- BiSbTe3 (P21/m), two-dimensional structure, 1 monolayer: PET-OMat-S+D3(BJ) (machine-learned potential) energy of cleavage 0.39 J/m^2
- δ-GaSe (P63mc), sheet, 1 layer: MACE-MPA-0+D3(BJ) (machine-learned potential) energy of cleavage 0.32 J/m^2
- Ga4Se3S (Cm), two-dimensional structure, 2L: r²SCAN+D3(BJ) energy of cleavage 0.26 J/m^2
- BiInSe2Te (R3m), two-dimensional structure, 1 monolayer: PBE+D3(BJ) energy of cleavage 0.40 J/m^2
- α-SnO (P4/nmm), sheet, 1 layer: DFT-LDA energy of cleavage 0.57 J/m^2
- Sn2SeTe (P21/m), two-dimensional structure, 1 monolayer: rev-vdW-DF2 energy of cleavage 0.45 J/m^2
- α-tin selenide (Pnma), two-dimensional structure, 1 monolayer: rev-vdW-DF2 (remark: doubtful) energy of cleavage 0.47 J/m^2
- FeCoSeTe (Pmm2), two-dimensional structure, 4L: rev-vdW-DF2 (remark: doubtful) energy of cleavage 0.45 J/m^2
- VSnS2Se2 (Pm), sheet, 1 layer: PBE+D3(BJ) energy of cleavage 0.43 J/m^2
- B2S2Te (P-3m1), two-dimensional structure, 2L: PBE+D3(BJ) energy of cleavage 0.46 J/m^2
- 3R-zinc indium sulfide, two-dimensional structure, 1 monolayer: r²SCAN+D4 energy of cleavage 0.49 J/m^2
- SnPb3O4 (I4mm), two-dimensional structure, 2L: rev-vdW-DF2 energy of cleavage 0.36 J/m^2
- Hf2SSeTe2 (Pm), two-dimensional structure, 2L: PBE+D3(BJ) energy of cleavage 0.46 J/m^2
- PbSnS2 (Amm2), two-dimensional structure, 1 monolayer: r²SCAN+rVV10 energy of cleavage 0.52 J/m^2
- yttrium(III) selenide (R-3m), two-dimensional structure, 3L: PET-OMat-S+D3(BJ) (machine-learned potential) energy of cleavage 0.33 J/m^2
- 1T-titanium diselenide, two-dimensional structure, 2L: PBE+D3(BJ) energy of cleavage 0.60 J/m^2